First-principles data

When Ca2TiMnO6 (space group P4/mmm) (at 4 GPa) is calculated with revPBE (remark: not the ground state; doubtful), the density of states N(E) averaged over approximately E<sub>F</sub> ± 0.2 eV is 0.051 states/eV per atom and the spin polarization near E<sub>F</sub> is 97.68 %.